- substitutional O on the site of a threefold N with two Si and one Al neighbours, near the Si3N4/polar Al0.25Ga0.75N interface, a-Si3N4, 1.1 Å from interface 1 on metal-polar Al0.25Ga0.75N(0001): hybrid DFT (HSE06) (remark: one site in one model; shallow levels aren't counted) q (E_VBM ≤ EF ≤ E_CBM, Al0.25Ga0.75N) 0.00 e